Relaxed structures from a DFT study of ZrSi2 (Cmcm); C49 structure, axes c < a < b, in shear on (100) along [001]

They can include metastable forms, forms that only their symmetry keeps from distorting, and reference structures, such as a clean host or a free molecule. Many lattices were held, and may come from another functional.

The crystal (ZrSi2), relaxed in r2SCAN with its shear strain held at 1.4% and its other strains free:
{"group": "C2/c", "cell": {"a": 3.688, "b": 14.868, "c": 3.667, "beta": 90.8}, "sites": [["Si", "4e", 0, 0.2502, 0.25], ["Si", "4e", 0, 0.4484, 0.75], ["Zr", "4e", 0, 0.106, 0.75]]}

The crystal (ZrSi2), relaxed in r2SCAN with its shear strain held at 3.5% and its other strains free:
{"group": "C2/c", "cell": {"a": 3.695, "b": 14.866, "c": 3.668, "beta": 92.0}, "sites": [["Si", "4e", 0, 0.2503, 0.75], ["Si", "4e", 0, 0.4485, 0.25], ["Zr", "4e", 0, 0.106, 0.25]]}

The crystal (ZrSi2), relaxed in r2SCAN with its shear strain held at 7% and its other strains free:
{"group": "C2/c", "cell": {"a": 3.719, "b": 14.857, "c": 3.671, "beta": 93.98}, "sites": [["Si", "4e", 0, 0.2504, 0.75], ["Si", "4e", 0, 0.4486, 0.25], ["Zr", "4e", 0, 0.1062, 0.25]]}

The crystal (ZrSi2), relaxed in r2SCAN with its shear strain held at 10.5% and its other strains free:
{"group": "C2/c", "cell": {"a": 3.758, "b": 14.841, "c": 3.678, "beta": 95.91}, "sites": [["Si", "4e", 0, 0.2506, 0.75], ["Si", "4e", 0, 0.4489, 0.25], ["Zr", "4e", 0, 0.1065, 0.25]]}

The crystal (ZrSi2), relaxed in r2SCAN with its shear strain held at 14% and its other strains free:
{"group": "C2/c", "cell": {"a": 3.811, "b": 14.815, "c": 3.688, "beta": 97.78}, "sites": [["Si", "4e", 0, 0.2509, 0.75], ["Si", "4e", 0, 0.4492, 0.25], ["Zr", "4e", 0, 0.1069, 0.25]]}

The crystal (ZrSi2), relaxed in r2SCAN with its shear strain held at 17.5% and its other strains free:
{"group": "C2/c", "cell": {"a": 3.875, "b": 14.74, "c": 3.706, "beta": 99.58}, "sites": [["Si", "4e", 0, 0.2512, 0.75], ["Si", "4e", 0, 0.4494, 0.25], ["Zr", "4e", 0, 0.1071, 0.25]]}

The crystal (ZrSi2), relaxed in r2SCAN with its shear strain held at 21% and its other strains free:
{"group": "C2/c", "cell": {"a": 3.953, "b": 14.623, "c": 3.73, "beta": 101.29}, "sites": [["Si", "4e", 0, 0.2516, 0.25], ["Si", "4e", 0, 0.4495, 0.75], ["Zr", "4e", 0, 0.1073, 0.75]]}

The crystal (ZrSi2), relaxed in r2SCAN with its shear strain held at 28% and its other strains free:
{"group": "C2/c", "cell": {"a": 4.123, "b": 14.357, "c": 3.795, "beta": 104.5}, "sites": [["Si", "4e", 0, 0.2528, 0.75], ["Si", "4e", 0, 0.45, 0.25], ["Zr", "4e", 0, 0.1079, 0.25]]}

The crystal (ZrSi2), relaxed in r2SCAN with its shear strain held at 24.5% and its other strains free:
{"group": "C2/c", "cell": {"a": 4.034, "b": 14.505, "c": 3.76, "beta": 102.94}, "sites": [["Si", "4e", 0, 0.2522, 0.25], ["Si", "4e", 0, 0.4497, 0.75], ["Zr", "4e", 0, 0.1076, 0.75]]}

The crystal (ZrSi2), relaxed in PBEsol with its shear strain held at 1.4% and its other strains free:
{"group": "C2/c", "cell": {"a": 3.676, "b": 14.571, "c": 3.659, "beta": 90.8}, "sites": [["Si", "4e", 0, 0.2502, 0.75], ["Si", "4e", 0, 0.446, 0.25], ["Zr", "4e", 0, 0.1048, 0.25]]}

The crystal (ZrSi2), relaxed in PBEsol with its shear strain held at 3.5% and its other strains free:
{"group": "C2/c", "cell": {"a": 3.683, "b": 14.569, "c": 3.66, "beta": 92.0}, "sites": [["Si", "4e", 0, 0.2502, 0.25], ["Si", "4e", 0, 0.4461, 0.75], ["Zr", "4e", 0, 0.1048, 0.75]]}

The crystal (ZrSi2), relaxed in PBEsol with its shear strain held at 7% and its other strains free:
{"group": "C2/c", "cell": {"a": 3.709, "b": 14.559, "c": 3.662, "beta": 93.98}, "sites": [["Si", "4e", 0, 0.2504, 0.25], ["Si", "4e", 0, 0.4462, 0.75], ["Zr", "4e", 0, 0.1049, 0.75]]}

The crystal (ZrSi2), relaxed in PBEsol with its shear strain held at 10.5% and its other strains free:
{"group": "C2/c", "cell": {"a": 3.75, "b": 14.53, "c": 3.668, "beta": 95.91}, "sites": [["Si", "4e", 0, 0.2507, 0.25], ["Si", "4e", 0, 0.4464, 0.75], ["Zr", "4e", 0, 0.1051, 0.75]]}

The crystal (ZrSi2), relaxed in PBEsol with its shear strain held at 14% and its other strains free:
{"group": "C2/c", "cell": {"a": 3.807, "b": 14.463, "c": 3.68, "beta": 97.77}, "sites": [["Si", "4e", 0, 0.2511, 0.25], ["Si", "4e", 0, 0.4465, 0.75], ["Zr", "4e", 0, 0.1053, 0.75]]}

The crystal (ZrSi2), relaxed in PBEsol with its shear strain held at 17.5% and its other strains free:
{"group": "C2/c", "cell": {"a": 3.881, "b": 14.353, "c": 3.696, "beta": 99.54}, "sites": [["Si", "4e", 0, 0.2515, 0.75], ["Si", "4e", 0, 0.4465, 0.25], ["Zr", "4e", 0, 0.1052, 0.25]]}

The crystal (ZrSi2), relaxed in PBEsol with its shear strain held at 21% and its other strains free:
{"group": "C2/c", "cell": {"a": 3.959, "b": 14.247, "c": 3.716, "beta": 101.24}, "sites": [["Si", "4e", 0, 0.2522, 0.25], ["Si", "4e", 0, 0.4465, 0.75], ["Zr", "4e", 0, 0.1054, 0.75]]}

The crystal (ZrSi2), relaxed in PBEsol with its shear strain held at 28% and its other strains free:
{"group": "C2/c", "cell": {"a": 4.144, "b": 13.957, "c": 3.768, "beta": 104.38}, "sites": [["Si", "4e", 0, 0.2541, 0.75], ["Si", "4e", 0, 0.4467, 0.25], ["Zr", "4e", 0, 0.1059, 0.25]]}

The crystal (ZrSi2), relaxed in PBEsol with its shear strain held at 24.5% and its other strains free:
{"group": "C2/c", "cell": {"a": 4.048, "b": 14.112, "c": 3.739, "beta": 102.85}, "sites": [["Si", "4e", 0, 0.2531, 0.25], ["Si", "4e", 0, 0.4466, 0.75], ["Zr", "4e", 0, 0.1056, 0.75]]}

The crystal (ZrSi2), relaxed in RPBE with its shear strain held at 1.4% and its other strains free:
{"group": "C2/c", "cell": {"a": 3.723, "b": 14.892, "c": 3.695, "beta": 90.8}, "sites": [["Si", "4e", 0, 0.2502, 0.25], ["Si", "4e", 0, 0.4472, 0.75], ["Zr", "4e", 0, 0.1056, 0.75]]}

The crystal (ZrSi2), relaxed in RPBE with its shear strain held at 3.5% and its other strains free:
{"group": "C2/c", "cell": {"a": 3.73, "b": 14.89, "c": 3.696, "beta": 92.0}, "sites": [["Si", "4e", 0, 0.2503, 0.25], ["Si", "4e", 0, 0.4473, 0.75], ["Zr", "4e", 0, 0.1057, 0.75]]}

The crystal (ZrSi2), relaxed in RPBE with its shear strain held at 7% and its other strains free:
{"group": "C2/c", "cell": {"a": 3.755, "b": 14.879, "c": 3.699, "beta": 93.98}, "sites": [["Si", "4e", 0, 0.2505, 0.25], ["Si", "4e", 0, 0.4474, 0.75], ["Zr", "4e", 0, 0.1059, 0.75]]}

The crystal (ZrSi2), relaxed in RPBE with its shear strain held at 10.5% and its other strains free:
{"group": "C2/c", "cell": {"a": 3.795, "b": 14.856, "c": 3.706, "beta": 95.91}, "sites": [["Si", "4e", 0, 0.2507, 0.25], ["Si", "4e", 0, 0.4476, 0.75], ["Zr", "4e", 0, 0.1061, 0.75]]}

The crystal (ZrSi2), relaxed in RPBE with its shear strain held at 14% and its other strains free:
{"group": "C2/c", "cell": {"a": 3.852, "b": 14.815, "c": 3.716, "beta": 97.77}, "sites": [["Si", "4e", 0, 0.251, 0.25], ["Si", "4e", 0, 0.4479, 0.75], ["Zr", "4e", 0, 0.1064, 0.75]]}

The crystal (ZrSi2), relaxed in RPBE with its shear strain held at 17.5% and its other strains free:
{"group": "C2/c", "cell": {"a": 3.92, "b": 14.713, "c": 3.737, "beta": 99.56}, "sites": [["Si", "4e", 0, 0.2514, 0.25], ["Si", "4e", 0, 0.4479, 0.75], ["Zr", "4e", 0, 0.1065, 0.75]]}

The crystal (ZrSi2), relaxed in RPBE with its shear strain held at 21% and its other strains free:
{"group": "C2/c", "cell": {"a": 4.0, "b": 14.582, "c": 3.764, "beta": 101.27}, "sites": [["Si", "4e", 0, 0.2519, 0.75], ["Si", "4e", 0, 0.4479, 0.25], ["Zr", "4e", 0, 0.1066, 0.25]]}

The crystal (ZrSi2), relaxed in RPBE with its shear strain held at 28% and its other strains free:
{"group": "C2/c", "cell": {"a": 4.178, "b": 14.297, "c": 3.826, "beta": 104.44}, "sites": [["Si", "4e", 0, 0.2534, 0.25], ["Si", "4e", 0, 0.4483, 0.75], ["Zr", "4e", 0, 0.1071, 0.75]]}

The crystal (ZrSi2), relaxed in RPBE with its shear strain held at 24.5% and its other strains free:
{"group": "C2/c", "cell": {"a": 4.086, "b": 14.448, "c": 3.792, "beta": 102.89}, "sites": [["Si", "4e", 0, 0.2527, 0.25], ["Si", "4e", 0, 0.448, 0.75], ["Zr", "4e", 0, 0.1068, 0.75]]}
